Simulation summary

crystal  space group  case  measured  functional  result
ordered AlP0.25Sb0.25As0.5  Pm  -  -  PET-OMAD-S (machine-learned potential)  longitudinal speed of sound in a polycrystal 5.560 km/s; transverse speed of sound in a polycrystal 3.095 km/s; elastic Debye temperature 357.6 K
rhombohedral silver antimony ditelluride  -  Ag_i (q = 0) defect, 28-atom supercell, referenced to the pure elements  -  DFT (PBEsol)  defect formation energy 1.13 eV
Pb3CdTe4  C2/m  (100) surface, 21.9 Å film  -  PET-OMat-S (machine-learned potential)  surface energy 0.30 J/m2
cadmium germanium diphosphide chalcopyrite  -  Tl_Cd defect, 1 in every 8 substituted  -  DFT (PBEsol)  substitution energy 1.28 eV
alpha-divanadium pentoxide  Pmmn  Sn_V defect, 12.5% Sn-doped  -  optB86b-vdW  net spin moment of the cell 1 μB; largest spin moment on one atom 0.697 μB
tetragonal monostrontium ruthenate  I4/mcm  -  SrRuO3 (orthorhombic, Pnma): density = 6.484 g/cm³  DFT (PBE)  lattice constant a 5.562 Å; lattice constant c 8.033 Å; density 6.327 g/cm³; mean distance to the nearest neighbour 2.115 Å; mean distance from Ru to its 6 nearest neighbours 2.003 Å
CdZnSSe  P3m1  (11-20) surface, 4.1 Å film  -  DFT (PBEsol)  ionization energy 6.16 eV
titanium monoaluminide  P-6m2  (11-20) surface plane, 10.1 Å thin film  -  DFT (PBE)  surface energy 1.47 J/m2